First-principles data

crystal & system & method & remark & In-Te distance (In with 4 neighbors) [Å] \\
\hline
α-In2Se3-type monolayer of AlInSe2Te with Se-Al-Te-In-Se stacking from the bottom & the polar form is the one with its fourfold metal below, uniform polarization reversal at fixed lattice, at the transition state & r2SCAN+rVV10 & not checked against measurements & 2.74 \\